Simulation summary

compound  space group  case  method  result
VSn2Se6  C2/m, #12  ε = +3% along [010], all other strain components zero  HSE06+D3(BJ)  largest single-site spin moment (m_max) 1.462 μ_B
Pb2CuWO6  C2/m, #12  -  r²SCAN  largest single-site spin moment (m_max) 0.684 μ_B
Ba3IrO6  Fm-3m, #225  -  r2SCAN-L  largest single-site spin moment (m_max) 1.545 μ_B
GdAgSe2  I41md, #109  under 6 GPa pressure  HSE12  largest single-site spin moment (m_max) 6.872 μ_B
MnTi2Se4  C2/m, #12  spin spiral, turn angle 120°  AM05  largest single-site spin moment (m_max) 3.562 μ_B; energy difference ΔE with respect to the FM-initialised solution 27.15 meV per Mn atom
RbRuF6  R-3m, #166  -  PBEsol0  largest single-site spin moment (m_max) 2.254 μ_B
BaAl2Mn2O8  P-3, #147  -  revPBE0  largest single-site spin moment (m_max) 2.745 μ_B
SrPbZrVO6  F-43m, #216  -  HSE  largest single-site spin moment (m_max) 1.026 μ_B
Mo2Ta2S5Te3  P3m1  -  HSE  largest single-site spin moment (m_max) 0.445 μ_B
EuRhGe3  I4mm, #107  -  GGA-PBEsol  largest single-site spin moment (m_max) 6.470 μ_B
LuCoGaO4  Cm  at 12 GPa  r2SCAN+rVV10  largest single-site spin moment (m_max) 2.469 μ_B
CaCoF5  C2/m  -  GGA-PBEsol  largest single-site spin moment (m_max) 3.039 μ_B